{"formula": "demicheleite-(Cl) (BiSCl)", "sg": "Pnma", "case": "window: 150 450", "xc": "r2SCAN+rVV10", "strongest Raman line between 150 and 450 cm⁻¹ [cm⁻¹]": 289, "scattering efficiency of the strongest Raman line between 150 and 450 cm⁻¹ [10⁻⁹ per cm and steradian]": 2461.8, "scattering efficiency of all the Raman lines between 150 and 450 cm⁻¹, longitudinal ones aside [10⁻⁹ per cm and steradian]": 5607.2, "share of the strongest Raman line between 150 and 450 cm⁻¹ in the area of all above 50 cm⁻¹, longitudinal ones aside [%]": 28, "highest vibration at the zone centre, without the longitudinal shift [cm⁻¹]": 304}
{"formula": "TlICl", "sg": "P21/c", "case": "window: 150 450", "xc": "r2SCAN+rVV10", "strongest Raman line between 150 and 450 cm⁻¹ [cm⁻¹]": 186, "scattering efficiency of the strongest Raman line between 150 and 450 cm⁻¹ [10⁻⁹ per cm and steradian]": 9861.6, "scattering efficiency of all the Raman lines between 150 and 450 cm⁻¹, longitudinal ones aside [10⁻⁹ per cm and steradian]": 13706.9, "share of the strongest Raman line between 150 and 450 cm⁻¹ in the area of all above 50 cm⁻¹, longitudinal ones aside [%]": 61, "highest vibration at the zone centre, without the longitudinal shift [cm⁻¹]": 186}
{"formula": "demicheleite-(Br) (BiSBr)", "sg": "Pnma", "case": "window: 150 450", "xc": "r2SCAN+D4", "strongest Raman line between 150 and 450 cm⁻¹ [cm⁻¹]": 293, "scattering efficiency of the strongest Raman line between 150 and 450 cm⁻¹ [10⁻⁹ per cm and steradian]": 3012.8, "scattering efficiency of all the Raman lines between 150 and 450 cm⁻¹, longitudinal ones aside [10⁻⁹ per cm and steradian]": 5444.4, "share of the strongest Raman line between 150 and 450 cm⁻¹ in the area of all above 50 cm⁻¹, longitudinal ones aside [%]": 27, "highest vibration at the zone centre, without the longitudinal shift [cm⁻¹]": 298}